GGA-PBEsol run on tetragonal Hf8Co4Cu3Rh (I4/mmm, tetragonal) finished: spin polarisation near the Fermi level = -2.71 %, largest spin moment on one atom = 0.337 μB, energy of mixing from Hf2CoRh and Hf2CoCu in the P4/mmm structure = -2.414 meV/atom
r²SCAN run on Ba3WO6 (C2/m), As substituting for O (3-fold site), 1 in 24 finished: net spin moment of the cell = 1 μB, largest spin moment on one atom = 0.509 μB
WC run on tetragonal Ba2MgS2I2 (I4/mmm, tetragonal), (1 0 0) surface plane, 5.0 Å thin film finished: electron affinity = 2.3 eV
GGA-PBEsol run on In8SeS7 (Pm), Br substituting for S (site 1 of 7), 1 in 14 (remark: doubtful: it relaxed to a cell whose proportions differ from the given one's by over 8%) finished: substitution energy = 0.5 eV